formula & symmetry & case & theory & remark & result \\
\hline
zircon-type hafnium(IV) silicate & - & Ni(Hf), most stable geometry for each charge state & HSE06 & the supercell may bias an open shell's anisotropy; not checked against measurements & CTL (-1/-2) referenced to the valence band edge, cell volume changed hydrostatically by -1.5% 1.771 eV; CTL (-1/-2) referenced to the valence band edge, cell volume changed hydrostatically by +1.5% 1.519 eV; ε(-1/-2) − E_VBM at -2% biaxial (001) strain 1.812 eV; ε(-1/-2) − E_VBM at +2% biaxial (001) strain 1.512 eV; CTL (-1/-2) from the valence band edge at -1% strain, [100] uniaxial loading, most favourable orientation 1.699 eV; CTL (-1/-2) from the valence band edge at +1% strain, [100] uniaxial loading, most favourable orientation 1.621 eV \\
α-quartz silicon(IV) oxide & #154 & Al(Si)–Al(Si) center, most stable geometry for each charge state & HSE06 & the supercell may bias an open shell's anisotropy; not checked against measurements & CTL (+1/0) referenced to the valence band edge, cell volume changed hydrostatically by -1.5% 0.214 eV; CTL (+1/0) referenced to the valence band edge, cell volume changed hydrostatically by +1.5% 0.184 eV; ε(+1/0) − E_VBM at -2% biaxial (001) strain 0.235 eV; ε(+1/0) − E_VBM at +2% biaxial (001) strain 0.185 eV; CTL (+1/0) from the valence band edge at -1% strain, [100] uniaxial loading, most favourable orientation 0.204 eV; CTL (+1/0) from the valence band edge at +1% strain, [100] uniaxial loading, most favourable orientation 0.180 eV \\
c-diindium trioxide & - & H(i)–Zn(In) center, most stable geometry for each charge state & HSE06 & the supercell may bias an open shell's anisotropy; not checked against measurements & CTL (+1/0) referenced to the valence band edge, cell volume changed hydrostatically by -1.5% 0.382 eV; CTL (+1/0) referenced to the valence band edge, cell volume changed hydrostatically by +1.5% 0.446 eV; defect level (+1/0) above Ev with -2% biaxial strain in the (001) plane, in the energetically preferred orientation 0.373 eV; defect level (+1/0) above Ev with +2% biaxial strain in the (001) plane, in the energetically preferred orientation 0.434 eV; CTL (+1/0) from the valence band edge at -1% strain, [110] uniaxial loading, most favourable orientation 0.407 eV; CTL (+1/0) from the valence band edge at +1% strain, [110] uniaxial loading, most favourable orientation 0.411 eV \\
diamond cubic elemental silicon & #227 & V(Si)–S(Si) center, most stable geometry for each charge state & HSE06 & the spin is unsure & CTL (+1/0) referenced to the valence band edge, cell volume changed hydrostatically by -1.5% 0.499 eV; CTL (+1/0) referenced to the valence band edge, cell volume changed hydrostatically by +1.5% 0.640 eV; defect level (+1/0) above Ev with +2% biaxial strain in the (001) plane, in the energetically preferred orientation 0.450 eV; CTL (+1/0) from the valence band edge at +1% strain, [110] uniaxial loading, most favourable orientation 0.551 eV \\
hexagonal gallium mononitride & - & P(N)–Li(Ga) center, most stable geometry for each charge state & HSE06 & not checked against measurements & CTL (-1/-2) referenced to the valence band edge, cell volume changed hydrostatically by -1.5% 2.005 eV; CTL (-1/-2) referenced to the valence band edge, cell volume changed hydrostatically by +1.5% 1.929 eV; ε(-1/-2) − E_VBM at -2% biaxial (001) strain 1.803 eV; ε(-1/-2) − E_VBM at +2% biaxial (001) strain 1.948 eV; (-1/-2) charge transition level above the VBM at -1% strain under uniaxial stress along [100] 1.903 eV; (-1/-2) charge transition level above the VBM at +1% strain under uniaxial stress along [100] 1.952 eV \\
HfO2 & Pca21 & La on Hf's site next to interstitial H, in its lowest form at each charge & HSE06 & not checked against measurements & CTL (0/-2) referenced to the valence band edge, cell volume changed hydrostatically by -1.5% 3.939 eV; CTL (0/-2) referenced to the valence band edge, cell volume changed hydrostatically by +1.5% 3.914 eV; ε(0/-2) − E_VBM at -2% biaxial (001) strain 3.823 eV; ε(0/-2) − E_VBM at +2% biaxial (001) strain 3.994 eV; (0/-2) charge transition level above the VBM at -1% strain under uniaxial stress along [100] 3.897 eV; (0/-2) charge transition level above the VBM at +1% strain under uniaxial stress along [100] 3.947 eV \\
beta-Ga2O3 & C2/m & Mg on Ga's site next to S on O's site, in its lowest form at each charge & HSE06 & the pair may not be bound; not checked against measurements & CTL (+1/-1) referenced to the valence band edge, cell volume changed hydrostatically by -1.5% 2.068 eV; CTL (+1/-1) referenced to the valence band edge, cell volume changed hydrostatically by +1.5% 2.045 eV; ε(+1/-1) − E_VBM at -2% biaxial (001) strain 2.060 eV; ε(+1/-1) − E_VBM at +2% biaxial (001) strain 1.948 eV; (+1/-1) charge transition level above the VBM at -1% strain under uniaxial stress along [100] 2.067 eV; (+1/-1) charge transition level above the VBM at +1% strain under uniaxial stress along [100] 2.039 eV \\
β-trisilicon tetranitride & - & C(Si)–Al(Si) center, most stable geometry for each charge state & HSE06 & the supercell may bias an open shell's anisotropy; its two charges lie on unlike sites or axes; not checked against measurements & CTL (0/-1) referenced to the valence band edge, cell volume changed hydrostatically by -1.5% 1.170 eV; CTL (0/-1) referenced to the valence band edge, cell volume changed hydrostatically by +1.5% 1.475 eV; ε(0/-1) − E_VBM at -2% biaxial (001) strain 0.702 eV; ε(0/-1) − E_VBM at +2% biaxial (001) strain 1.991 eV; CTL (0/-1) from the valence band edge at -1% strain, [100] uniaxial loading, most favourable orientation 1.311 eV; CTL (0/-1) from the valence band edge at +1% strain, [100] uniaxial loading, most favourable orientation 1.480 eV \\
zinc-blende aluminium arsenide & - & Cu(Al), most stable geometry for each charge state & HSE06 & the spin is unsure; not checked against measurements & CTL (0/-1) referenced to the valence band edge, cell volume changed hydrostatically by -1.5% 0.488 eV; CTL (0/-1) referenced to the valence band edge, cell volume changed hydrostatically by +1.5% 0.484 eV; defect level (0/-1) above Ev with -2% biaxial strain in the (001) plane, in the energetically preferred orientation 0.492 eV; defect level (0/-1) above Ev with +2% biaxial strain in the (001) plane, in the energetically preferred orientation 0.308 eV; CTL (0/-1) from the valence band edge at -1% strain, [110] uniaxial loading, most favourable orientation 0.404 eV; CTL (0/-1) from the valence band edge at +1% strain, [110] uniaxial loading, most favourable orientation 0.473 eV \\
wurtzite ZnO & P63mc & Ag on Zn's site next to F on O's site, in its lowest form at each charge & HSE06 & not checked against measurements & CTL (+1/0) referenced to the valence band edge, cell volume changed hydrostatically by -1.5% 0.751 eV; CTL (+1/0) referenced to the valence band edge, cell volume changed hydrostatically by +1.5% 0.757 eV; ε(+1/0) − E_VBM at -2% biaxial (001) strain 0.572 eV; ε(+1/0) − E_VBM at +2% biaxial (001) strain 0.904 eV; CTL (+1/0) from the valence band edge at -1% strain, [100] uniaxial loading, most favourable orientation 0.725 eV; CTL (+1/0) from the valence band edge at +1% strain, [100] uniaxial loading, most favourable orientation 0.784 eV \\
ordered Hf0.5Zr0.5O2 & #7 & W(Hf)–La(Zr) center, ordered phase of the alloy, minimum-energy defect configuration at each q & HSE06 & the supercell may bias an open shell's anisotropy; not checked against measurements & CTL (+1/0) referenced to the valence band edge, cell volume changed hydrostatically by -1.5% 3.191 eV; CTL (+1/0) referenced to the valence band edge, cell volume changed hydrostatically by +1.5% 3.227 eV; ε(+1/0) − E_VBM at -2% biaxial (001) strain 3.166 eV; ε(+1/0) − E_VBM at +2% biaxial (001) strain 3.330 eV; (+1/0) charge transition level above the VBM at -1% strain under uniaxial stress along [100] 3.146 eV; (+1/0) charge transition level above the VBM at +1% strain under uniaxial stress along [100] 3.258 eV \\
θ-aluminum(III) oxide & - & Hf(Al)–Ga(Al) center, most stable geometry for each charge state & HSE06 & its two charges lie on unlike sites or axes; not checked against measurements & CTL (+1/-1) referenced to the valence band edge, cell volume changed hydrostatically by -1.5% 5.378 eV; CTL (+1/-1) referenced to the valence band edge, cell volume changed hydrostatically by +1.5% 5.372 eV; ε(+1/-1) − E_VBM at -2% biaxial (001) strain 5.325 eV; (+1/-1) charge transition level above the VBM at -1% strain under uniaxial stress along [100] 5.358 eV; (+1/-1) charge transition level above the VBM at +1% strain under uniaxial stress along [100] 5.395 eV \\
monoclinic zirconium(IV) oxide & - & Ta(Zr)–N(O) center, most stable geometry for each charge state & HSE06 & the pair may not be bound; the supercell may bias an open shell's anisotropy; its two charges lie on unlike sites or axes; not checked against measurements & CTL (+3/0) referenced to the valence band edge, cell volume changed hydrostatically by -1.5% 1.571 eV; CTL (+3/0) referenced to the valence band edge, cell volume changed hydrostatically by +1.5% 1.616 eV; ε(+3/0) − E_VBM at -2% biaxial (001) strain 1.655 eV; ε(+3/0) − E_VBM at +2% biaxial (001) strain 1.612 eV; (+3/0) charge transition level above the VBM at -1% strain under uniaxial stress along [100] 1.598 eV; (+3/0) charge transition level above the VBM at +1% strain under uniaxial stress along [100] 1.580 eV \\
CuAu-I ordered In0.5Ga0.5As & #115 & V(Ga)–Te(As) center, ordered phase of the alloy, minimum-energy defect configuration at each q & HSE06 & not checked against measurements & CTL (-1/-2) referenced to the valence band edge, cell volume changed hydrostatically by -1.5% 0.339 eV; CTL (-1/-2) referenced to the valence band edge, cell volume changed hydrostatically by +1.5% 0.372 eV; ε(-1/-2) − E_VBM at -2% biaxial (001) strain 0.243 eV; ε(-1/-2) − E_VBM at +2% biaxial (001) strain 0.426 eV; defect level E(-1/-2) − Ev in the most stable orientation, uniaxially stressed to -1% strain along [100] in the tetragonal setting 0.295 eV; defect level E(-1/-2) − Ev in the most stable orientation, uniaxially stressed to +1% strain along [100] in the tetragonal setting 0.350 eV \\
4H-SiC & P63mc & N on C's site next to Ti on Si's site, in its lowest form at each charge & HSE06 & not checked against measurements & CTL (+1/0) referenced to the valence band edge, cell volume changed hydrostatically by -1.5% 2.226 eV; CTL (+1/0) referenced to the valence band edge, cell volume changed hydrostatically by +1.5% 2.143 eV; ε(+1/0) − E_VBM at -2% biaxial (001) strain 2.238 eV; ε(+1/0) − E_VBM at +2% biaxial (001) strain 1.964 eV; CTL (+1/0) from the valence band edge at -1% strain, [100] uniaxial loading, most favourable orientation 2.162 eV; CTL (+1/0) from the valence band edge at +1% strain, [100] uniaxial loading, most favourable orientation 2.127 eV \\
zinc-blende InP & F-43m & Si on In's site next to a vacancy of P, in its lowest form at each charge & HSE06 & the pair may not be bound & CTL (+2/+1) referenced to the valence band edge, cell volume changed hydrostatically by -1.5% 0.537 eV; defect level (+2/+1) above Ev with -2% biaxial strain in the (001) plane, in the energetically preferred orientation 0.354 eV; CTL (+2/+1) from the valence band edge at -1% strain, [110] uniaxial loading, most favourable orientation 0.503 eV; CTL (+2/+1) from the valence band edge at +1% strain, [110] uniaxial loading, most favourable orientation 0.641 eV \\
sinoite (disilicon dinitride oxide) & - & V(Si), most stable geometry for each charge state & HSE06 & a doubtful state; the supercell may bias an open shell's anisotropy; not checked against measurements & CTL (+1/0) referenced to the valence band edge, cell volume changed hydrostatically by -1.5% 1.238 eV; CTL (+1/0) referenced to the valence band edge, cell volume changed hydrostatically by +1.5% 1.228 eV; ε(+1/0) − E_VBM at -2% biaxial (001) strain 1.309 eV; ε(+1/0) − E_VBM at +2% biaxial (001) strain 1.239 eV; (+1/0) charge transition level above the VBM at -1% strain under uniaxial stress along [100] 1.265 eV; (+1/0) charge transition level above the VBM at +1% strain under uniaxial stress along [100] 1.194 eV \\
cubic diamond (carbon) & - & Si(C)–Mg(C) center, most stable geometry for each charge state & HSE06 & - & CTL (0/-1) referenced to the valence band edge, cell volume changed hydrostatically by -1.5% 4.377 eV; CTL (0/-1) referenced to the valence band edge, cell volume changed hydrostatically by +1.5% 4.239 eV; defect level (0/-1) above Ev with -2% biaxial strain in the (001) plane, in the energetically preferred orientation 4.210 eV; defect level (0/-1) above Ev with +2% biaxial strain in the (001) plane, in the energetically preferred orientation 3.825 eV; CTL (0/-1) from the valence band edge at -1% strain, [110] uniaxial loading, most favourable orientation 4.330 eV; CTL (0/-1) from the valence band edge at +1% strain, [110] uniaxial loading, most favourable orientation 4.292 eV \\
rhombohedral lanthanum aluminium oxide & - & V(O)–Ca(La) center, most stable geometry for each charge state & HSE06 & rough, as the host's stress is far from linear; the supercell may bias an open shell's anisotropy; not checked against measurements & CTL (+1/0) referenced to the valence band edge, cell volume changed hydrostatically by -1.5% 3.807 eV; CTL (+1/0) referenced to the valence band edge, cell volume changed hydrostatically by +1.5% 3.820 eV; ε(+1/0) − E_VBM at +2% biaxial (001) strain 3.750 eV; CTL (+1/0) from the valence band edge at -1% strain, [100] uniaxial loading, most favourable orientation 3.729 eV; CTL (+1/0) from the valence band edge at +1% strain, [100] uniaxial loading, most favourable orientation 3.782 eV \\